Calculated properties

crystal, space group, functional, result
Sr3Nb2O7, I4/mmm, r²SCAN, ω_p 3.48 eV; root-mean-square Fermi velocity 5.55 ×10⁵ m/s; ρ_0λ product 23.1 ×10⁻¹⁶ Ω m²; minimum plasma frequency 0.76 eV; maximum plasma frequency 4.23 eV; product of bulk resistivity and mean free path (ρ_0λ) along the optimal axis 15.7 ×10⁻¹⁶ Ω m²
Ca1 Cu1 In6, "P4/mmm, no. 123", r²SCAN, ω_p 4.87 eV; root-mean-square Fermi velocity 8.63 ×10⁵ m/s; ρ_0λ product 19.4 ×10⁻¹⁶ Ω m²; minimum plasma frequency 4.48 eV; maximum plasma frequency 5.06 eV; product of bulk resistivity and mean free path (ρ_0λ) along the optimal axis 18.8 ×10⁻¹⁶ Ω m²
Ga1 Se5 Y6, "C2/m, no. 12", r²SCAN, ω_p 4.15 eV; root-mean-square Fermi velocity 6.77 ×10⁵ m/s; ρ_0λ product 19.8 ×10⁻¹⁶ Ω m²; minimum plasma frequency 4.08 eV; maximum plasma frequency 4.24 eV; product of bulk resistivity and mean free path (ρ_0λ) along the optimal axis 19.2 ×10⁻¹⁶ Ω m²
Ga4 Ni1 Yb1, "Cmcm, no. 63", r²SCAN, ω_p 4.38 eV; root-mean-square Fermi velocity 5.83 ×10⁵ m/s; ρ_0λ product 16.0 ×10⁻¹⁶ Ω m²; minimum plasma frequency 2.97 eV; maximum plasma frequency 5.52 eV; product of bulk resistivity and mean free path (ρ_0λ) along the optimal axis 10.3 ×10⁻¹⁶ Ω m²
Hf3RuZn2, P4/mmm, r²SCAN, ω_p 2.20 eV; root-mean-square Fermi velocity 3.98 ×10⁵ m/s; ρ_0λ product 42.1 ×10⁻¹⁶ Ω m²; minimum plasma frequency 2.03 eV; maximum plasma frequency 2.52 eV; product of bulk resistivity and mean free path (ρ_0λ) along the optimal axis 31.4 ×10⁻¹⁶ Ω m²
Pt5 Sc4 Zn1, "P4/mmm, no. 123", r²SCAN, ω_p 5.99 eV; root-mean-square Fermi velocity 7.00 ×10⁵ m/s; ρ_0λ product 10.0 ×10⁻¹⁶ Ω m²; minimum plasma frequency 5.02 eV; maximum plasma frequency 6.42 eV; product of bulk resistivity and mean free path (ρ_0λ) along the optimal axis 9.20 ×10⁻¹⁶ Ω m²
Ag3 Sb3 Sc1 Se8, "R-3m, no. 166", r²SCAN, ω_p 2.81 eV; root-mean-square Fermi velocity 5.36 ×10⁵ m/s; ρ_0λ product 35.2 ×10⁻¹⁶ Ω m²; minimum plasma frequency 2.46 eV; maximum plasma frequency 2.96 eV; product of bulk resistivity and mean free path (ρ_0λ) along the optimal axis 32.4 ×10⁻¹⁶ Ω m²
Pd3Pt2Ag, P4/mmm, r²SCAN, ω_p 5.67 eV; root-mean-square Fermi velocity 3.95 ×10⁵ m/s; ρ_0λ product 7.83 ×10⁻¹⁶ Ω m²; minimum plasma frequency 4.71 eV; maximum plasma frequency 6.09 eV; product of bulk resistivity and mean free path (ρ_0λ) along the optimal axis 6.63 ×10⁻¹⁶ Ω m²
Ga1 In2 Mg5, "I4/mmm, no. 139", r²SCAN, ω_p 7.41 eV; root-mean-square Fermi velocity 11.3 ×10⁵ m/s; ρ_0λ product 10.6 ×10⁻¹⁶ Ω m²; minimum plasma frequency 6.75 eV; maximum plasma frequency 7.72 eV; product of bulk resistivity and mean free path (ρ_0λ) along the optimal axis 9.92 ×10⁻¹⁶ Ω m²
Ca2 In1 Pd5, "I4/mmm, no. 139", r²SCAN, ω_p 3.72 eV; root-mean-square Fermi velocity 6.37 ×10⁵ m/s; ρ_0λ product 24.0 ×10⁻¹⁶ Ω m²; minimum plasma frequency 3.70 eV; maximum plasma frequency 3.73 eV; product of bulk resistivity and mean free path (ρ_0λ) along the optimal axis 23.6 ×10⁻¹⁶ Ω m²
As2 Mn1 Zr1, "P4/nmm, no. 129", r²SCAN, ω_p 4.27 eV; root-mean-square Fermi velocity 5.38 ×10⁵ m/s; ρ_0λ product 17.6 ×10⁻¹⁶ Ω m²; minimum plasma frequency 2.16 eV; maximum plasma frequency 5.00 eV; product of bulk resistivity and mean free path (ρ_0λ) along the optimal axis 13.4 ×10⁻¹⁶ Ω m²
F6 K2 Mg1 Na1, "Fm-3m, no. 225", r²SCAN, ω_p 1.14 eV; root-mean-square Fermi velocity 0.92 ×10⁵ m/s; ρ_0λ product 36.4 ×10⁻¹⁶ Ω m²; current spin polarization -100 %
In2 La1 Sr3, "Pmc21, no. 26", r²SCAN, ω_p 1.54 eV; root-mean-square Fermi velocity 1.69 ×10⁵ m/s; ρ_0λ product 38.9 ×10⁻¹⁶ Ω m²; minimum plasma frequency 1.46 eV; maximum plasma frequency 1.59 eV; product of bulk resistivity and mean free path (ρ_0λ) along the optimal axis 33.9 ×10⁻¹⁶ Ω m²
Au3 Bi2 Sn2, "C2/m, no. 12", r2SCAN+rVV10, ω_p 5.75 eV; root-mean-square Fermi velocity 9.06 ×10⁵ m/s; ρ_0λ product 14.5 ×10⁻¹⁶ Ω m²; minimum plasma frequency 4.48 eV; maximum plasma frequency 6.70 eV; product of bulk resistivity and mean free path (ρ_0λ) along the optimal axis 11.4 ×10⁻¹⁶ Ω m²
Co1 Cr1 Ir6, "P4/mmm, no. 123", r²SCAN, ω_p 6.38 eV; root-mean-square Fermi velocity 5.19 ×10⁵ m/s; ρ_0λ product 6.87 ×10⁻¹⁶ Ω m²; minimum plasma frequency 6.16 eV; maximum plasma frequency 6.49 eV; product of bulk resistivity and mean free path (ρ_0λ) along the optimal axis 6.76 ×10⁻¹⁶ Ω m²
YbPdGe2, Immm, r²SCAN, ω_p 2.76 eV; root-mean-square Fermi velocity 3.23 ×10⁵ m/s; ρ_0λ product 22.7 ×10⁻¹⁶ Ω m²; minimum plasma frequency 1.85 eV; maximum plasma frequency 3.79 eV; product of bulk resistivity and mean free path (ρ_0λ) along the optimal axis 12.6 ×10⁻¹⁶ Ω m²